Computed values

formation of the VCl2I⁺/Cl⁻ ion pair in electron collisions with free VCl3I molecules by PBE0-D3(BJ)//ωB97X-D3(BJ) (remark: not checked against measurements) => thermochemical onset at 0 K 8.52 eV
a 6-atom Al cluster on θ-TaN(0001), with a full layer of NH in the places of the next N, lowest form found, unreacted with the surface by r²SCAN+rVV10 (remark: this method missed its lab check; the program warned about an electronic state; the slab's magnetism may be an artefact; an idealized termination) => energy gain per atom on clustering of isolated adatoms (positive if clustering is favourable) -0.66 eV, ΔE for detaching one adatom to infinite separation on the surface -0.86 eV, ΔE per atom relative to bulk metal 0.40 eV, cluster binding energy per atom with respect to atoms in vacuum (> 0 if bound) 3.34 eV, energy required to break up into separate 3- and 3-atom clusters on the surface -0.30 eV
gas-phase dissociative electron attachment e⁻ + HfMeF2 → HfF2 + CH3⁻ by ωB97M-V//ωB97X-D3(BJ) (remark: not checked against measurements; the spin-orbit correction may lower a closed shell slightly too much) => thermochemical onset at 0 K 2.89 eV
decomposition of surface-bound N(CH3)3 to surface-bound CH3N(CH2)CH3 and hydrogen adatom on Ir(111) by RPBE//rev-vdW-DF2 (remark: not checked against measurements) => reaction energy for separately adsorbed reactants and products -0.16 eV
hydroxylated α-Al2O3 (0001) facet with bridge-bonded OH at a surface concentration of 15.3/nm², Al atom (bonded to 3 Br, and to 3 O of the surface) of intact adsorbed AlBr3, coverage 0.73 per nm² by r²SCAN+rVV10 => minimum bond distance r_min(Al–Br) 2.41 Å, distance from Al to its farthest bonded Br neighbor 2.46 Å, shortest Al–O_surf bond distance 1.99 Å, distance from Al to the farthest surface O atom bonded to it 2.02 Å, z − z(top heavy atom of the adsorbate-free surface) 1.4 Å
indium phosphide InP, P_i, charge +2, spin 1/2, about C3v symmetry, nucleus: In with 5 P at 2.50 to 2.91 Å, 2.91 Å from the atom with the most spin, mean of 3 alike by DD-PBE0 on HSE06 geometries (remark: this charge is never the stable one) => site spin magnetisation (Voronoi-cell integration) 0.010 electrons
Ga2O3 in the amorphous phase, Ga atom (neighbours O at 1.82, 1.83, 1.87 and 1.88 Å; nearest metal Ga at 2.99 Å; 4.13 Å from the defect) at an O vacancy holding one H (charge 0; as H on metal; the missing O was bonded to 3 Ga; nearest metals Ga at 1.2 Å, Ga at 1.8 Å, Ga at 2.5 Å, Ga at 3.1 Å and Ga at 3.2 Å) by r2SCAN meta-GGA (remark: not checked against measurements; a learned potential made the glass; this method's Ga and In couplings were 30 to 70% too small in two measured radicals; the isotropic part lacks core polarization; this form is never the stable one in HSE06) => a_iso for ⁶⁹Ga 43.9 MHz, smallest-magnitude principal value of the ⁶⁹Ga hyperfine tensor 41.9 MHz, intermediate-magnitude ⁶⁹Ga A-tensor principal component 42.7 MHz, largest-magnitude principal component of the gallium-69 hyperfine interaction 47.0 MHz
the gas-phase reaction FeCp2 + HF → FeCpF + CpH by PBE0-D3(BJ) (remark: not checked against measurements; the products need a change of spin; the barrier from the reactants' complex may be much higher) => one-step enthalpic barrier at 298 K, measured from the isolated reactants 152.7 kJ mol⁻¹, activation entropy ΔS‡ at 298 K and 1 bar, elementary step, referenced to the isolated reactants -96 J/(mol K)
bare amorphous InGaZnO4, C atom (bonded to 3 H and N; C-N 1.48 Å) of intact adsorbed (3-dimethylaminopropyl)dimethylindium, coverage 0.86 per nm² by r²SCAN+rVV10 (remark: one small patch, and a learned potential made the glass; partly dissociated, with a bond stretched by over 18%; at best metastable, as a reacted form is lower) => minimum bond distance r_min(C–H) 1.09 Å, distance from C to its farthest bonded H neighbor 1.10 Å, z − z(top heavy atom of the adsorbate-free surface) 2.4 Å
Mo(100) slab with a single C-for-Mo substitution at 3.0 Å depth, C relaxes off the site by BEEF-vdW on rescaled rev-vdW-DF2 geometries (remark: the same calculation in rev-vdW-DF2 missed its lab check on pure metals) => ΔE for host + CH4(g) → host with C in place of one Mo + 2 H2(g) + Mo(s) 3.67 eV, solute segregation energy (zero at the corresponding site 4.6 Å deep, negative where this site is more stable) -0.20 eV
intermetallic RuAl in #221, isolated 0.78 nm thick (111) slab, 9 atomic layers, both faces Al-terminated, with 6.5 O atoms/nm² adsorbed in an ordered layer on the top face, 300 K, current along [1-21] by PBEsol on rescaled r²SCAN geometries (remark: not checked against measurements) => ballistic Landauer conductance per width 5.48 G₀/nm, ballistic conductance normalised to cross-sectional area 0.549 ×10¹⁵ S/m², ballistic conductance per area normalized to the bulk value 0.400, conductivity normalised by its bulk value at the same constant τ 0.216, G_bal/G_bal,clean along the same crystal direction 1.03
N on O's site in amorphous In-Ga-Zn oxide (In:Ga:Zn = 3:1:1), at an O site originally bonded to Ga at 1.87 Å, In at 2.18 Å, In at 2.25 Å, In at 2.30 Å, Fermi level at the conduction band minimum, against ½N2 and ½O2 by HSE06 (relaxed in HSE06) (remark: a learned potential made the glass; not checked against measurements, and a related check on crystals missed; one site in one model) => ΔE_f (charge +1) 5.95 eV, ΔE_f (charge 0) 5.01 eV, ΔE_f (charge -1) 3.92 eV
decomposition of surface-bound AlCl3 to surface-bound AlCl2 and chlorine adatom on Rh(211) by r²SCAN+rVV10//rev-vdW-DF2 (remark: this method puts whole depositions too far uphill; the slab's lower magnetic state isn't used) => reaction energy for separately adsorbed reactants and products -0.47 eV
bare TiN(100), inhibitor layer of 1,3-dimethylimidazol-2-ylidene (bound by IMe → C5H7N2* + ½ H2), 1.78 nm² cell by rev-vdW-DF2//r²SCAN+rVV10 (remark: r2SCAN+rVV10 missed its lab check on layers' densities and losses) => stepwise reaction energy per added molecule for a coverage increase from 0 to 0.6 molecules/nm² -1.22 eV, stepwise reaction energy per added molecule for a coverage increase from 0.6 to 1.1 molecules/nm² -1.35 eV, stepwise reaction energy per added molecule for a coverage increase from 1.1 to 1.7 molecules/nm² -1.37 eV, stepwise reaction energy per added molecule for a coverage increase from 1.7 to 2.2 molecules/nm² -1.38 eV, stepwise reaction energy per added molecule for a coverage increase from 2.2 to 2.8 molecules/nm² -1.40 eV, stepwise reaction energy per added molecule for a coverage increase from 2.8 to 3.4 molecules/nm² -1.10 eV
Cu2O(100) with 5.6 bridging OH/nm² (model of native copper oxide), reaction O-H* + Ru(EtCp)(NC4H4) → O-Ru(NC4H4)* + EtCpH (Ru(EtCp)(NC4H4) = (ethylcyclopentadienyl)(pyrrolyl)ruthenium), 1.43 nm² cell by optB88-vdW//r²SCAN+rVV10 (remark: r2SCAN+rVV10 missed its lab check on barriers; a lower path may exist) => E_a from the adsorbed state 2.03 eV, E_TS relative to the separated reactants 0.81 eV
the gas-phase ion-pair formation e⁻ + TaF4(OiPr) → TaF3(OiPr)⁺ + F⁻ + e⁻ by ωB97M-V//ωB97X-D3(BJ) (remark: not checked against measurements) => thermochemical onset at 0 K 9.15 eV